| crystal | system | method | remark | ΔE<sub>f</sub>^eff vs. stoichiometric bulk at 300 °C [eV] |
|---|---|---|---|---|
| single Si vacancy at the Si-terminated C11b-MoSi<sub>2</sub>(112) surface | top atoms shifted to the lowest form found in the cut's own cell | PBEsol | not checked against measurements; may depend on the cell's size; this form of the face wouldn't be stable in equilibrium; may not be converged with the cell's size | 0.86 |
| the Si adatom on Si-terminated C11b WSi2(112) | top atoms shifted to the lowest form found in the cut's own cell | RPBE | not checked against measurements; this form of the face wouldn't be stable in equilibrium; may not be converged with the cell's size | 0.01 |